sodium thorium sulfide NaTh₂S₃ in P-3m1, (0001) surface
functional: r²SCAN
surface energy: 0.53 J/m²

calcium magnesium cadmium phosphide CaMgCdP₂ in P3m1, (01-12) surface
functional: r²SCAN
surface energy: 0.82 J/m²

zinc beryllium tin telluride Zn₂₃Be₈SnTe₃₂ in P-42m, (110) surface
functional: r²SCAN
surface energy: 0.27 J/m²

Mg₁₆Cd₇Sb₂Te₂₃ in P1, (010) surface
functional: r²SCAN
surface energy: 0.28 J/m²